HgMg2Te3 (No. 36), temperature: 300 by Boltzmann equation in PET-MAD, on a structure that the potential relaxed and DFT didn't => direction-averaged lattice thermal conductivity at 300 K from the phonon BTE with a machine-learning interatomic potential 1.39 W m-1 K-1, lattice contribution to the thermal conductivity at 300 K, maximum over all directions (Boltzmann transport, machine-learnt potential) 1.72 W m-1 K-1, MLIP-BTE phonon thermal conductivity at 300 K, minimised over all directions 1.11 W m-1 K-1, MLIP-based Boltzmann-transport lattice thermal conductivity anisotropy (highest/lowest direction) at 300 K 1.55, Tr(κ_L)/3 of the isotope-pure crystal at 300 K from the phonon Boltzmann equation with an ML interatomic potential 1.41 W m-1 K-1, mean relative phonon linewidth at 300 K (BTE, machine-learning potential) 2.35 %
Cu3CsO2 (No. 164), temperature: 900, bands: hse06, carriers: electrons, doping: 19 by strained cells' levels (r2SCAN, without spin-orbit coupling) => deformation potential Ξ of the conduction band 1.4 eV